DFT results

Q: What does DFT-HSE06 give for Sr2CrO3Cl [P4/nmm]?
A: The maximum IR mode intensity calculated with HSE06 is 1409 km/mol per formula unit, the HSE06 total integrated infrared absorption intensity per unit volume is 40.54 km/mol per Å³, the HSE06-calculated ratio of the strongest infrared line's strength to the summed strength of all lines is 32 % and the highest zone-centre vibrational wavenumber from HSE06, excluding the LO shift is 678 1/cm.

Task: estimate the DFT-r2SCAN result for MgSc2S4 [Fd-3m].
Answer: net magnetization 0.00 μB/atom

Q: What does DFT-r2SCAN give for the PdAs2O6 (10-11) surface [P-31m]?
A: The surface energy γ is 1.08 J/m².

Task: estimate the DFT-r2SCAN result for VW2MnB4 [Pmm2].
Answer: bulk modulus 301 GPa

Q: What does r²SCAN+rVV10 give for NaGaS2 [I-42d]?
A: The net magnetization is 0.00 μB/atom.

Q: What does DFT-r2SCAN give for Mg2ZnSeS2 [Cmc21]?
A: The net magnetization is 0.00 μB/atom.

Q: What does Meep, on r²SCAN+rVV10 give for ZnIn2SnSb4 [I-42m] (gap: own, wavelength: 193, period: 100, width: 30, height: 150)?
A: The extinction ratio of the wire grid at 193 nm is 9.7 dB and the pass-axis transmittance of the wire grid at 193 nm is 27 %.

Q: What does r²SCAN+rVV10 give for the BiInO2 (10-11) surface [P63/mmc]?
A: The surface energy γ is 0.95 J/m².